DFT results

formula	space group	system	functional	remark	result
aqueous oxidation of the Si-H bond of Si(OSiH3)(SiH3)2-H (a cluster model of silicon's native oxide) by peracetic acid with HF	-	3 extra explicit water molecules, etchant 1 M with components pre-complexed, non-lowest alternative, concerted one-step oxidation	PBE0-D3(BJ)/SMD//B3LYP-D4	this method missed its lab check	activation free energy at 25 °C (largest rise from the reactants or any earlier minimum) 116.7 kJ mol⁻¹
a vacancy of Ti in amorphous TiB2	-	mean over sites	r2SCAN meta-GGA	not checked against measurements; a learned potential made the glass; sites were chosen for an easy hop of the host's atom	vacancy-mediated migration barrier of an adjacent Ti atom into the empty site 1.71 eV
B2H6 adsorbed on Si(111), with one Cl on each top Si atom	-	coverage 0.87 per nm², intact	HSE06-D3//r²SCAN+rVV10	not checked against measurements	adsorption energy (negative if bound) -0.21 eV
monoclinic hafnium dioxide	-	Si_Hf-Li_i complex, charge 0, spin 1/2, about C1 symmetry, nucleus: Hf with 7 O at 2.04 to 2.24 Å, 3.37 Å from the atom with the most spin	HSE06 hybrid DFT	this charge is never the stable one; the isotropic part lacks core polarization	principal component of A(¹⁷⁷Hf) with the smallest absolute value 11.9 MHz; intermediate-magnitude principal value of the ¹⁷⁷Hf hyperfine tensor 12.2 MHz; ¹⁷⁷Hf A-tensor eigenvalue of largest magnitude 14.9 MHz
Co(CH2CHCH2)(CO)3* → Co(CH2CHCH2)(CO)2* + CO* on the (100) face of CoSi, Co/Si-terminated, with 2.6 N(CH3)2 nm⁻² preadsorbed	-	surface cell area 1.56 nm²	RPBE//rev-vdW-DF2	the clean surface's value is doubtful	difference in gas-referenced transition-state energy between the covered and clean surfaces (covered − clean) 0.85 eV
interstitial oxygen near the interface between amorphous HfO2 and the underlying amorphous InGaZnO4	-	4.5 Å from interface 2 in a-InGaZnO4, bonded to 2 O for q = +2 and to 1 In + 2 Zn for q = -2, E_F at the VBM of a-InGaZnO4, relative to O2 molecules	r2SCAN meta-GGA	one site in one model; not converged with the cell's size; not checked against measurements	formation energy, charge state +1 0.72 eV
the gas-phase dissociative ionization e⁻ + YCl3(PMe3) → YCl3⁺ + PMe3 + 2 e⁻	-	-	r²SCAN-D4//ωB97X-D3(BJ)	not checked against measurements	thermochemical threshold E_th(0 K) 11.81 eV
[Ce(NO3)(OH)(H2O)6]²⁺ dissolved in water	-	distorted capped square antiprismatic, singlet, ligand bound by 2 O; ligand, in any protonation state: nitrate	ωB97M-V/SMD//B3LYP-D4 with no outer waters	-	WBO_min(Ce–O_ligand) 0.34; maximum Wiberg bond index between Ce and ligand O 0.35; cerium–hydroxo Wiberg bond order (WBO) 1.40; smallest Ce–O(water) Wiberg bond index (WBI) 0.34; highest WBI among the Ce–H2O bonds 0.39
reaction HfHCp(NH)* → HfH(Cp)* + NH* on Hf/N-terminated HfN(100)	-	-	rev-vdW-DF2	this method puts whole depositions too far uphill	reaction energy at infinite separation of the adsorbed species 1.98 eV
aqueous cleavage of the Ga-N bond of GaCl2(H2O)-NHGa(OH)2(H2O) (a cluster model of GaN) by H2O2 (keeping its O-O bond)	-	microsolvated by 3 extra waters, 1 mol/L etchant, metal binds the entering ligand first	ωB97M-V/SMD//B3LYP-D4	this method missed its lab check; the change with temperature is unreliable; the metal has fewer neighbors than in many solids, so may react far more easily than its film; the metal may hold too few waters; ωB97M-V's barriers on metals are below measured ones; forms with a further bridge, which can be much lower, were left out	activation free energy at 80 °C (largest rise from the reactants or any earlier minimum) 82.3 kJ mol⁻¹; log10 k (Eyring, per bond, k in s⁻¹, 80 °C, 1 M etchant) 0.7
Si vacancy with added 3 H near the interface of pseudomorphic Si0.5Ge0.5 on Si(001)	-	Si side of interface 1, d = 3.4 Å	HISS	one site in one model; the defect moves or rebonds away from this site; not checked against measurements	passivation reaction energy E_r (products minus reactants) using H2 molecules as the reference, with the Fermi level halfway between the Si0.5Ge0.5 band edges -2.84 eV
zinc-blende GaP	F-43m	Mg on Ga's site next to O on P's site, charge 0, C3v symmetry, local vibrational mode: the highest of 2, shared by the defect's Mg and O	r2SCAN meta-GGA	the cell may be too small; may lie within the host's longitudinal optical band	harmonic wavenumber shift Δν̃ of the ²⁶Mg-labelled defect relative to the ²⁴Mg defect -2.5 cm-1
pre-reactive complex for gas-phase ligand exchange between InF3 and SiCl(CH3)3 to form InClF2 and SiF(CH3)3	-	total electron spin 0	PBE0-D3(BJ)//ωB97X-D3(BJ)	not checked against measurements	enthalpy relative to the separated reactants at 298 K -80.7 kJ mol⁻¹
amorphous In-Ga-Zn oxide (In:Ga:Zn = 2:1:1)	-	O atom (bonded to 3 In and 1 Zn; 3.20 Å from the defect) at an O vacancy (charge +2; the missing O was bonded to 1 In, 2 Ga and 1 Zn; nearest metals Ga at 2.1 Å, Ga at 2.3 Å, In at 2.7 Å, Ga at 3.0 Å and Zn at 3.0 Å)	HSE06 on r²SCAN geometries	such values missed their lab check; a learned potential made the glass; includes a lasting rearrangement of the glass	C_Q (e²qQ/h) of ¹⁷O 5.01 MHz
cation-deficient wurtzite Zn0.67Mg0.33O with 4.17% of cation sites vacant to compensate Si on 4.17% of cation sites	-	fully relaxed, one Zn28Mg16Si2O48 SQS, uniform switching through the layered hexagonal (P6_3/mmc) structure	HSE06 on r²SCAN+rVV10 geometries	not checked against measurements	ferroelectric switching barrier 55.1 meV per formula unit
aluminum nitride	-	B_Al-Y_Al complex, charge state 0	r2SCAN meta-GGA	such values missed their lab check	N 1s E_B(defective) − E_B(pristine) in the initial-state picture for an atom 1.1 Å from the defect centre 0.07 eV; N 1s E_B(defective) − E_B(pristine) in the initial-state picture for an atom 2.1 Å from the defect centre -0.53 eV; initial-state N 1s core-level binding-energy shift relative to the perfect crystal, averaged over 2 atoms 2.6 Å from the defect center 0.69 eV; initial-state N 1s core-level binding-energy shift relative to the perfect crystal, averaged over 2 atoms 3.0 Å from the defect center -0.58 eV; N 1s E_B(defective) − E_B(pristine) in the initial-state picture for an atom 3.5 Å from the defect centre -0.27 eV